Calculations on substitutional zinc on the aluminum site (Zn_Al) in wurtzite aluminum nitride (total magnetization (μB): 2 for q = +1, 1 for q = 0) with DD-r2SCAN (remark: such values missed their lab check) yield a vertical emission energy for radiative electron capture at charge state +1 of 5.34 eV and a vertical photoionisation energy for hole release from charge state +1 of 1.31 eV.
Calculations on a surface Ni atom (bonded to 6 Al and 4 Ni, and to Si of the adsorbate; 0.1 Å below the adsorbate-free surface's top heavy atom) beside reacted trisilylamine (split into H7NSi3 (on Al and Ni) and 2 × H (on Ni)) on NiAl(110) (clean surface) (adsorbate coverage of 1.08 per nm²) with r2SCAN ΔSCF on r2SCAN+rVV10 geometries (remark: its lab check passed, but had no case like this; other products may be lower) yield an EB(Ni 2p3/2) (EF = 0, calibrated to one experimental line) of 853.31 eV, a Ni 2p3/2 binding energy shift relative to the substrate peak of 0.44 eV, an initial-state component of the Ni 2p3/2 binding energy shift with respect to the substrate line of 0.39 eV and a ΔBE_final(Ni 2p3/2) vs. substrate peak of 0.05 eV.
Calculations on substitutional arsenic on the silicon site (As_Si) in zircon-type ZrSiO4 with r2SCAN with HSE06 band edges (remark: this method missed its lab check) yield a highest stable charge state of 1 e and a lowest charge state that is stable of -1 e.
Calculations on an O atom (bonded to 4 Zn; 3.68 Å from the defect) at an O vacancy holding two H (charge +2; as one H on metal and a hydroxyl; the missing O was bonded to 2 In and 2 Zn; nearest metals Zn at 1.8 Å, Zn at 2.3 Å, In at 2.5 Å, In at 2.6 Å and Zn at 2.8 Å) in amorphous In-Zn-O with In:Zn = 1:3 with HSE06 on r2SCAN geometries (remark: such values missed their lab check; a learned potential made the glass) yield a C_Q(¹⁷O) of 1.58 MHz.
Calculations on the first intermediate in the aqueous cleavage of the Si-O bond of SiH3-OSiH3 (a cluster model of hydrogen silsesquioxane) by HF with H3O⁺ (3 further explicit waters, etchant at 1 mol/L, its parts already together, associative path; at this point: adduct) with ωB97M-V/SMD//B3LYP-D4 yield a Wiberg index of the scissile Si–O bond to the leaving group of 0.48, a q_IAO(central Si) of 1.02 e, a leaving O atom charge (IAO) of -0.98 e and a Si-F WBO (newly formed bond) of 0.34.
With r2SCAN, we obtain for an O vacancy with added 2 H near the interface of amorphous HfO2 on amorphous InGaZn4O7 (1.0 Å into the amorphous HfO2 from interface 1) (remark: one site in one model; one charge is only metastable; the passivant doesn't stay bonded at the defect; the defect moves or rebonds away from this site; a nearby site is lower; a lower state of another sort isn't counted; its depth differs with its charge; the same calculation in HSE06 missed its lab check) a trap energy ET − EV for the +4/+2 transition, with respect to the a-InGaZn4O7 valence band of 2.35 eV.
With HSE06-D3(BJ)//r2SCAN+rVV10, we obtain for the reaction Ga* + 3 F* + HCl(g) → Ga vacancy + GaF2Cl(g) + HF(g) at a top Ga atom (originally bonded to 5 F) on GaF3(01-12), fivefold site (2.01 nm² supercell) (remark: r2SCAN+rVV10 missed its lab check on which materials etch) a total reaction energy per atom removed of 3.76 eV.
Calculations on H interstitial in a metal–insulator–metal stack of amorphous Al2O3 with Mo(110) electrodes (at interface 1, 1.3 Å away from the last atomic plane of the electrode, 8.9×10¹³ cm⁻²) with HSE06 (remark: one site in one model; only its sign was checked against measurements) yield an electron barrier shift (positive for an increase in effective work function) of 0.00 eV.
With transition-state theory on RPBE//r2SCAN+rVV10, we obtain for the reaction CH3* + H* → CH4(g) (recombinative desorption) at neighbouring atoms of two dimers in one row (Ge-CH3 and Ge-H) on clean Si(001)-(2×1) apart from the reaction site (2.36 nm² supercell) (remark: r2SCAN+rVV10 missed its lab check on barriers; the reference surface relaxed to a lower form) a log₁₀ of the first-order rate constant for barrier crossing at 400 °C, in s⁻¹ of -1.5, a log₁₀ of the first-order rate constant for barrier crossing at 600 °C, in s⁻¹ of 1.8, a log₁₀ of the first-order rate constant for barrier crossing at 800 °C, in s⁻¹ of 3.9 and a log₁₀ of the first-order rate constant for barrier crossing at 1000 °C, in s⁻¹ of 5.3.
Calculations on the first intermediate in the aqueous cleavage of the Al-O bond of Al(OH)2(H2O)-OSi(OH)3 (a cluster model of a silicate of Al) by oxalic acid (3 further explicit waters, etchant at 1 mol/L, a path on which the metal first binds the new group; at this point: with the bond whole and a new group other than water on the metal) with B3LYP-D4/C-PCM yield an Al–O_LG distance (LG: leaving group) of 1.764 angstrom.
With r2SCAN+rVV10, we obtain for K single atom on a free-standing 1H-MoSe2 monolayer with a single O-for-Se substitution in the top Se layer (adsorbed from above, 81-atom sheet supercell) (remark: the spin state depends on the k-mesh) a HOMO energy relative to the vacuum level on the atom's side of -3.54 eV and a lowest unoccupied level relative to vacuum on the atom side of -3.45 eV.
Calculations on the reaction [S]* + MoF6 → F* + [S]MoF5* at a full inhibitor layer of butanethiol (bound by BuSH → C4H9* + S* + ½ H2; 2.7 per nm²) on bare W(110) (1.48 nm² cell) with rev-vdW-DF2//r2SCAN+rVV10 (remark: not checked against measurements) yield an energy of the adsorbed products relative to the separated reactants of -1.18 eV and a ΔE_rxn (separated reactants → separated products) of 4.00 eV.
Calculations on intact Hf–O bond near the amorphous HfO2/amorphous InGa3Zn2O8 interface (3.0 Å into the amorphous HfO2 from interface 1, total charge 0, reaction: Hf-O + H2 → Hf-H + H-O) with HISS (remark: one path at one site in one model; the reactants have a lower arrangement; the products have a lower arrangement; not checked against measurements) yield a ΔE_rxn of 0.07 eV.
With HSE06, we obtain for an O vacancy in amorphous In-Ga-Zn oxide (In:Ga:Zn = 3:1:1) (mean over 3 sites with 4 In around the O site, Fermi level at the conduction band minimum, against ½O2) (remark: a learned potential made the glass; not checked against measurements; some of its traps are shallow in r2SCAN, and may ionise in a larger cell) a defect formation energy, q = 0 of 3.22 eV.
Calculations on the (0001) surface of MoP in P-6m2 (WC-type structure, 15.9 Å slab, relaxed in the 1×1 cell, cut between atomic planes 1.59 Å apart, with P outermost on one side and Mo on the other, on the side cut with P outermost, for the outermost P atom) with r2SCAN yield an outward relaxation relative to the bulk-terminated position of -0.01 angstrom, an in-plane displacement from the bulk position of 0.00 angstrom, a Bader charge of -0.39 e and a minimum P-Mo distance of 2.432 angstrom.
Calculations on the band of the antisymmetric deformation of CH3 bonded to Si (6 modes per cell) at the reacting site after the step O-H* + SiMe3(OEt) → O-SiMe3* + EtOH on amorphous SiO2 with 4.1 OH/nm² (1.5 nm² surface cell) with rev-vdW-DF2 (remark: not checked against measurements; one small patch, and a learned potential made the glass; the product may have lower forms) yield an IIR per cell (E ⊥ surface) of 6.6 km/mol.